Simulation summary

ordered Sn0.5Ge0.5AlO3 (R3), -1.2% (0001) biaxial strain; PBEsol; a: 5.042 Å; lattice parameter c: 13.73 Å; calculated density: 5.627 g/cm^3; average nearest-neighbor distance ⟨d_NN⟩: 1.929 Å; shortest Sn nearest-neighbour distance: 2.293 Å; maximum first-shell Sn–neighbour separation r_max: 2.293 Å